First-principles data

With r2SCAN+D3(BJ)-ATM, we obtain for a v_Sc⁰ center (site 1 of 2) in rhombohedral AlN4Sc3 [R-3m, no. 166] (32-atom host supercell) (remark: doubtful: the moment doesn't fit the electron count, so bands are partly filled on this k-mesh) a cell spin magnetic moment of 2.017 μB and a maximum local spin moment of 0.251 μB.
Calculations on the (11-20) surface of InAlPSb [R3m] (8.5 Å film) with revTPSS yield an electron affinity of 3.97 eV.
Calculations on a (010) slab of AlBN2 (~10 Å thick, indexed on the ordered crystal's axes) with PBE+D4 yield an electron affinity of 3.11 eV.
Calculations on a P_C center in trigonal CN2Nb2W [P3m1, no. 156] (substitution level 1/4) with DFT (PBE) yield an a-axis length of 2.982 Å, a c-axis lattice parameter of 8.747 Å, an average nearest-neighbor distance at the 6-coordinate dopant site of 2.343 Å and a ΔV_atom/V_atom of 3.443 %.
With PBE+D3(BJ), we obtain for a free-standing 2D crystal of triclinic S2Se4Sn3 [P-1, no. 2] (1L nanosheet) an electron affinity of 5.16 eV.
With DFT (PBE), we obtain for hexagonal O2Sn [P6222, no. 180] a mean electronic dielectric constant ε_∞ of 3.100. In experiments on O2Sn (rutile, P42/mnm), the electronic permittivity is 4 (directional average).
Calculations on the rhombohedral NiPd(10-10) surface [R-3m, no. 166] (3.8-Å-thick slab) with DFT-LDA (remark: doubtful: it includes the strain energy of another functional's geometry) yield a γ_surf of 2.53 J/m^2.
Calculations on the (001) surface of rock-salt ZnO [Fm-3m] (6.4 Å film) with PBE0@PBE yield a calculated band-gap energy of 3.23 eV. When bulk ZnO (hexagonal, P63mc) is measured, the band gap is 3.3 eV.
Calculations on a free-standing 2D crystal of hexagonal InS [P-6m2, no. 187] (4L) with HSE06+D3(BJ) yield a calculated band-gap energy of 1.90 eV. Experimentally, bulk InS (β, orthorhombic, Pnnm) has a band gap of 2.07 eV (indirect).
Calculations on a free-standing 2D crystal of O1-CoO2 (4L) with rev-vdW-DF2 yield a N(E) within ~0.2 eV of E_F of 0.874 states/eV per atom, a spin polarization around the Fermi energy of -48.92 % and a maximum local spin moment of 0.640 μB.
Calculations on a (110) slab of AgAl2Cu (~8 Å thick, outermost Ag replaced by Ni) with DFT (PBE) yield a vacuum work function of 3.61 eV.
Calculations on the (11-20) surface of Al2AsSb [P3m1] (6.3 Å film) with DFT (PBEsol) yield an average nearest-neighbour interatomic distance of 2.496 Å, a film thickness t from the outermost nuclear positions of 4.889 Å and a closest atom–atom distance of 2.422 Å.